According to r²SCAN+rVV10, Y3PdNiCuSi3 in P-6 (+2.4% biaxial strain in the (0001) plane) has a volume of 18 Å³/atom.
According to PBEsol, Ni3PdPt4Pb4 in I4mm (biaxially strained by +3% in the (100) plane) has a volume of 17 Å³/atom.
At the N12 level, Co2RuNi2Al5 in P4mm (uniaxially strained by -1.5% along [001]) shows a volume of 12 Å³/atom.
At the rigid-ion Morse (force field) level, SrFe2ZrO6 in P4/mmm shows a volume of 11 Å³/atom.
At the PBEsol level, VWTiHf2N5 in Imm2 shows a volume of 10 Å³/atom.
At the r²SCAN level, NiAg3 in I4/mmm (remark: doubtful) shows a volume of 16 Å³/atom.
At the HISS+SOC level, Pd6AuPt in P4/mmm shows a volume of 15 Å³/atom.
At the r²SCAN level, ordered Ge0.5Si3.5C in R3m (biaxially strained by -1% in the (11-20) plane) shows a volume of 16 Å³/atom.
At the r²SCAN level, ZnAl2SnN4 in Pm (biaxially strained by +1% in the (001) plane) shows a volume of 12 Å³/atom.
At the PET-OMat-S (machine-learned potential) level, Cd2PbSiBi4 in I-42m shows a volume of 38 Å³/atom.
At the r²SCAN+rVV10+SOC level, CCl3F3Pb in C2/m shows a volume of 23 Å³/atom.
According to LDA, W3ReO12 in Cm (remark: doubtful) has a volume of 13 Å³/atom.